Simulation summary

- RbNa2BO3 (space group Pmmn), at a temperature of 300 K: DFT (r2SCAN) lattice thermal conductivity (a) 2.9 W/(m K), lattice thermal conductivity (b) 2.4 W/(m K), lattice thermal conductivity (c) 2.4 W/(m K)
- Cd2Si2As3P (space group C2), electron transport: HSE06 + SOC highest power factor over relaxation time (300 K) 15 ×10¹⁰ W/(m K² s), highest power factor over relaxation time (600 K) 49 ×10¹⁰ W/(m K² s), highest power factor over relaxation time (900 K) 86 ×10¹⁰ W/(m K² s)